According to rev-vdW-DF2//r2SCAN+rVV10, the etch step (*Ge)GeCl3 + *Ge-Cl → *Ge + *Ge + GeCl4(g) (GeCl4 leaving, with a neighbour's Cl; once the site has reacted with 2 Cl2) on (100)-(2×1) Si₀.₅Ge₀.₅ with one Cl on each dimer atom (Ge site with initial bonds d(Ge–Cl) = 2.17, 2.17 and 2.18 Å, d(Ge–Ge) = 2.57 Å, A_cell = 1.22 nm²) (remark: not checked against measurements; includes the strain of a crowded layer; one random arrangement of the alloy) has a reaction energy excluding product desorption of -0.64 eV.
At the r2SCAN+rVV10//rev-vdW-DF2 level, CH₃OH* → CH₃O* + H* on Ru(10-15) precovered with 5.9 C₂H₅/nm² (cell cross-section 1.35 nm^2) (remark: not checked against measurements; the layer rearranges into a higher form than its reference, and a lower one may exist; the layer rearranges into a lower form than its reference; the layer has a lower arrangement that the search missed; the search may have missed a lower arrangement of the layer) shows a reaction energy relative to isolated adsorbed species, without coadsorbate interactions of -0.45 eV.
At the optB88-vdW//rev-vdW-DF2 level, the splitting of surface-bound SiH₂I₂ into adsorbed SiHI₂ and one hydrogen adatom on the silicon-terminated (111) face of NiSi₂ precovered with 8.7 chlorine atoms per square nanometer (cell cross-section 1.15 nm^2) (remark: not checked against measurements; the surface itself rearranges; an adsorbed state may be short-lived) shows a reaction energy relative to isolated adsorbed species, without coadsorbate interactions of 1.03 eV.
At the r2SCAN+rVV10//rev-vdW-DF2 level, the reaction Mo((CH3)3CN)2(NH2)* → Mo((CH3)3CN)2* + NH2* on Mo/N-terminated β-Mo2N(001) (remark: this method puts whole depositions too far uphill; the program warned about an electronic state) shows a reaction energy relative to isolated adsorbed species, without coadsorbate interactions of -0.21 eV.
At the r2SCAN+rVV10//rev-vdW-DF2 level, NO(ads) → N(ads) + O(ads) on mixed Hf/N-terminated HfN(100) (remark: not checked against measurements) shows a reaction energy relative to isolated adsorbed species, without coadsorbate interactions of -1.56 eV.
At the RPBE//r2SCAN+rVV10 level, the reaction O-Sb(NMe2)2* + H → O-Sb(NMe2)* + HNMe2 (ligand's removal by a hydrogen atom; following O-H* + Sb(NMe2)3 → O-Sb(NMe2)2* + HNMe2; the grafted Sb is bonded to one O of the surface) on α-cristobalite SiO2(101) with 4.9 single silanols per nm² (1.63 nm² cell) (remark: not checked against measurements) shows a net reaction energy including product desorption, from separated reactants to separated products of -1.99 eV.
At the RPBE//rev-vdW-DF2 level, the reaction step Ta(CH₃O)₅(NH₂)(ad) → Ta(CH₃OH)(CH₃O)₄(NH)(ad) over ε-TaN(10-11) with nitrogen termination (remark: this method puts whole depositions too far uphill) shows a reaction energy relative to isolated adsorbed species, without coadsorbate interactions of -0.05 eV.
At the r2SCAN+rVV10 level, the reaction Ge-Se + HBr → Ge-Br + H-Se of one molecule with one Ge-Se bond in GeSe₂ glass (mean of representative bonds, n = 3) (remark: this method missed its lab check on reaction energies; a learned potential made the glass; at some sites the attacked bond doesn't fully break) shows a reaction energy relative to the gas-phase molecule and the pristine glass (negative = exothermic) of 0.36 eV.
According to r2SCAN on r2SCAN+rVV10 geometries, the reaction Ta-O + CH3OH → Ta-OCH3 + H-O of one molecule with one Ta-O bond in Ta₂O₅ glass (at one 1.97 Å bond selected for low transition-state and product energies, attacked Ta coordinated by 6 O, leaving O by 2 Ta, Ta–O–Ta angle 171°) (remark: the same calculation in r2SCAN+rVV10 missed its lab check on reaction energies; a learned potential made the glass; other bonds change too; the search is unsure in glasses with a metal; the attacked bond doesn't fully break) has a reaction energy relative to the gas-phase molecule and the pristine glass (negative = exothermic) of -0.26 eV.
According to HSE06-D3(BJ)//r2SCAN+rVV10, the etch step (*Si)2SnF2 → the surface without it + SnF2(g) (SnF2 leaving; once the site has reacted with 1 F2; Sn in place of the reacting Si atom) on F-terminated Si(100)-(2×1) (one F per dimer atom) (supercell cross-section 1.18 nm²) (remark: r2SCAN+rVV10 missed its lab check on desorption) has an energy change on reaction to the separated products of 2.21 eV.
According to rev-vdW-DF2//r2SCAN+rVV10, the reaction Ti(NMe2)3* → Ti(NMe2)2* + NMe2* (further dissociation; following Ti(NMe2)4 → Ti(NMe2)3* + NMe2*; the grafted Ti is bonded to one Ge of the surface) on bare Ge(100), with buckled dimers (p(2×2)) (1.28 nm² cell) (remark: not checked against measurements; the reference surface isn't in its lowest form) has a ΔrE of 2.68 eV and a ΔEr to the product at the lowest-energy site found of 1.06 eV.
According to RPBE//rev-vdW-DF2, CHOH(ads) → COH(ads) + H(ads) on RuAl(110) with mixed Al/Ru termination (remark: not checked against measurements) has a reaction energy relative to isolated adsorbed species, without coadsorbate interactions of -0.79 eV.
According to r2SCAN+rVV10, the reaction Si-N + HCl → Si-Cl + H-N of one molecule with one Si-N bond in silicon-rich hydrogenated amorphous silicon nitride (SiN:H) with 13% H (modelled as Si52N56H16) (at one 1.73 Å bond picked as typical, with the attacked Si bonded to 1 H, 2 N and 1 Si, and the leaving N to 3 Si at angles of 108° and 127° to the bond) (remark: this method missed its lab check on reaction energies; the glass is a bond-switching model; the attacked bond doesn't fully break) has a reaction energy relative to the gas-phase molecule and the pristine glass (negative = exothermic) of 0.92 eV.
At the r2SCAN+rVV10//rev-vdW-DF2 level, SiH₄* → SiH₃* + H* on Co/Si-terminated CoSi(100) with 4.3 preadsorbed PF₃ per nm² (cell cross-section 1.17 nm^2) (remark: not checked against measurements; the slab's lower magnetic state isn't used) shows a reaction energy relative to isolated adsorbed species, without coadsorbate interactions of -0.27 eV.
At the RPBE//rev-vdW-DF2 level, the reaction Cu(hfac)(cod)* → Cu(cod)* + hfac* on Al/Cu-terminated θ-CuAl2(101) (cod: 1,5-cyclooctadiene, hfac: hexafluoroacetylacetonate) (remark: this method puts whole depositions too far uphill; the surface itself rearranges) shows a reaction energy relative to isolated adsorbed species, without coadsorbate interactions of -0.13 eV.
According to RPBE//rev-vdW-DF2, O₂* dissociation to 2 O* on Ir(100) (remark: not checked against measurements) has a reaction energy relative to isolated adsorbed species, without coadsorbate interactions of -2.06 eV.